Zr<sub>3</sub>NiAgCuAl<sub>3</sub> (P-6)
functional: DFT-r2SCAN
volume: 17.0 Å³/atom